Computed values

[PBEsol+U] Na2Mn2AsSb [P4mm, no. 99], neutral Va_{Sb} center, simulation box of 24 atoms (remark: doubtful): net spin moment of the cell = 0.023 μB, largest spin moment on one atom = 4.310 μB
[PET-MAD-S 1.6 (machine-learned potential)] Sr2N [R-3m, no. 166]: volume = 29.3 Å³ per atom
[rev-vdW-DF2] HgGeSb2Te5 [P3m1, no. 156], neutral Va_{Sb} center (site 1 of 2), 36-atom supercell, referenced to the pure elements (remark: doubtful): formation energy = 1.31 eV
[DFT (LDA)] RbAuO [I4/mmm, no. 139]: calculated smallest direct gap = 1.456 eV
[RPBE] YNbO4 [P2/c], (001) surface, 10.5 Å film: ionization potential = 6.80 eV
[DFT-PBEsol] H4MnO2Cl2 [C2/m, no. 12] (remark: not the ground state): calculated band gap = 1.52 eV
[SevenNet-0 (machine-learned potential)] BaSrTi2O6 [P4/mmm, no. 123]: formation energy = -3.15 eV per atom
[DFT-HSE06] SnSi3S8 [C2, no. 5] (remark: doubtful: it includes the strain energy of another functional's geometry): energy of mixing from SnS2 and SiS2 in the I-42d structure = -2.725 meV/atom